formula & system & theory & remark & result \\
\hline
initially clean NiAl(110) after adsorption of 17.3 F atoms per nm² & 0.92 nm² surface cell & r2SCAN+rVV10 & a rebuilt layer, which a real surface needn't reach; from a provisional projection & mean Al–Ni back-bond ICOHP on the unmodified surface (bonds that stay intact, surface Al later lifted and bonded to 3 added F) -1.53 eV; mean ICOHP per surviving Al–Ni back bond on the modified surface (lifted surface Al bonded to 3 of the added F atoms) -1.72 eV \\
nitrogen-modified NiSi(010) (initially bare, 10.6 adsorbed N/nm², Pnma indexing with b as the smallest lattice constant) & 1.13 nm² surface cell & r2SCAN+rVV10 & a rebuilt layer, which a real surface needn't reach; from a provisional projection; the starting surface has a lower form & ICOHP_avg,before of retained Si–Ni back bonds for surface Si that ends up bonded to 3 added N -1.62 eV; mean ICOHP of the intact Si–Ni back bonds after modification, for surface Si bonded to 3 added N -1.71 eV \\